Simulation summary

PET-MAD (on structures that it relaxed, not DFT) predicts that the (010) surface of LaNiIn2 [Cmcm] has an activation energy for dissociative chemisorption of NH3(g) (ML potential energies and geometries) of 0.00 eV and a NH3 dissociation barrier from the adsorbed state, with energies and relaxed structures from a machine-learned interatomic potential of 0.72 eV.
PET-MAD (on structures that it relaxed, not DFT) gives a (0 1 0)-oriented LaNiAl2 surface [Cmcm, no. 63] an activation energy for dissociative chemisorption of NH3(g) (ML potential energies and geometries) of 0.00 eV and a NH3 dissociation barrier from the adsorbed state, with energies and relaxed structures from a machine-learned interatomic potential of 0.52 eV.
PET-MAD (on structures that it relaxed, not DFT) predicts that a (1 0 2)-oriented SrZnSb2 surface [P4/nmm, no. 129] has an activation energy for dissociative chemisorption of NH3(g) (ML potential energies and geometries) of 0.29 eV and a NH3 dissociation barrier from the adsorbed state, with energies and relaxed structures from a machine-learned interatomic potential of 1.12 eV.
PET-MAD, on structures that it relaxed and DFT didn't predicts that the (110) surface of LiCo2Ge [Fm-3m] (remark: on (110), nearest to Co) has an activation energy for dissociative chemisorption of NH3(g) (ML potential energies and geometries) of 0.24 eV, a NH3 dissociation barrier from the adsorbed state, with energies and relaxed structures from a machine-learned interatomic potential of 0.79 eV, a MLIP transition-state energy for NH3 dissociation on MLIP-relaxed structures of 0.24 eV and a machine-learned force field (MLFF) energy of side-by-side NH3 dissociation products at MLFF-optimized geometries of -0.38 eV.
PET-MAD (on structures that it relaxed, not DFT) gives a (0 0 1)-oriented ThZrAs surface [I4/mmm, no. 139] an activation energy for dissociative chemisorption of NH3(g) (ML potential energies and geometries) of 0.00 eV and a NH3 dissociation barrier from the adsorbed state, with energies and relaxed structures from a machine-learned interatomic potential of 0.75 eV.
PET-MAD (on structures that it relaxed, not DFT) gives a (11-21)-oriented LaNiZn surface [P-62m, no. 189] an activation energy for dissociative chemisorption of NH3(g) (ML potential energies and geometries) of 0.00 eV and a NH3 dissociation barrier from the adsorbed state, with energies and relaxed structures from a machine-learned interatomic potential of 0.67 eV.
PET-MAD (on structures that it relaxed, not DFT) predicts that the (100) surface of Ba2ZnSb2 [Ibam] has an activation energy for dissociative chemisorption of NH3(g) (ML potential energies and geometries) of 0.87 eV and a NH3 dissociation barrier from the adsorbed state, with energies and relaxed structures from a machine-learned interatomic potential of 1.48 eV.
PET-MAD (on structures that it relaxed, not DFT) gives a (1 1 0)-oriented BaMg2Cu3 surface [Cmmm, no. 65] an activation energy for dissociative chemisorption of NH3(g) (ML potential energies and geometries) of 0.34 eV and a NH3 dissociation barrier from the adsorbed state, with energies and relaxed structures from a machine-learned interatomic potential of 1.41 eV.
PET-MAD (on structures that it relaxed, not DFT) gives the (111) surface of NaLi2Au [Fm-3m] an activation energy for dissociative chemisorption of NH3(g) (ML potential energies and geometries) of 0.53 eV and a NH3 dissociation barrier from the adsorbed state, with energies and relaxed structures from a machine-learned interatomic potential of 1.08 eV.
PET-MAD (on structures that it relaxed, not DFT) gives a (10-12)-oriented ZrBeSi surface [P63/mmc, no. 194] an activation energy for dissociative chemisorption of NH3(g) (ML potential energies and geometries) of 0.00 eV and a NH3 dissociation barrier from the adsorbed state, with energies and relaxed structures from a machine-learned interatomic potential of 0.69 eV.
PET-MAD (on structures that it relaxed, not DFT) gives a (1 1 2)-oriented LaMgSb2 surface [P4/nmm, no. 129] an activation energy for dissociative chemisorption of NH3(g) (ML potential energies and geometries) of 0.00 eV and a NH3 dissociation barrier from the adsorbed state, with energies and relaxed structures from a machine-learned interatomic potential of 1.02 eV.